Q: What does HSE06 on r2SCAN geometries give for a Ga atom (bonded to 4 O; 3.34 Å from the defect) at an O vacancy holding one H (charge -1; as H on metal; the missing O was bonded to 2 Ga and 2 Zn; nearest metals Ga at 1.8 Å, Zn at 2.1 Å, Zn at 2.1 Å, Ga at 2.4 Å and Ga at 3.3 Å) in amorphous Ga-Zn-O with Ga:Zn = 2:1 (remark: such values missed their lab check; a learned potential made the glass; metals trap two of the electrons; includes a lasting rearrangement of the glass)?
A: The quadrupole coupling C_Q of ⁷¹Ga is 22.9 MHz.

Task: estimate the LAK on r2SCAN geometries result for a Ga atom (bonded to 4 O; to 5 O without the defect; 3.69 Å from the defect) at an O vacancy with one H 3.9 Å away (charge +1; as H on metal; the missing O was bonded to 3 Ga; the metals nearest to the vacant site are Ga at 1.8 Å, Ga at 2.1 Å, Ga at 2.4 Å, Ga at 2.9 Å and Ga at 3.2 Å) in amorphous Ga-Zn-O with Ga:Zn = 5:1 (remark: such values missed their lab check; a learned potential made the glass).
Answer: quadrupole coupling C_Q of ⁷¹Ga -20.8 MHz

Q: What does HSE06 on r2SCAN geometries give for a Ga atom (bonded to 4 O; 3.63 Å from the defect) at an O vacancy (charge 0; the missing O was bonded to 1 In and 2 Ga; nearest metals Ga at 1.3 Å, Ga at 1.8 Å, In at 2.4 Å, Ga at 3.3 Å and Ga at 3.6 Å) in amorphous In-Ga oxide (In:Ga = 1:5) (remark: such values missed their lab check; a learned potential made the glass)?
A: The quadrupole coupling C_Q of ⁷¹Ga is 11.3 MHz.